Calculated properties

MACE-MPA-0 (machine-learned potential) run on Nb5Sn2V (P-4m2) finished: bulk modulus = 135 GPa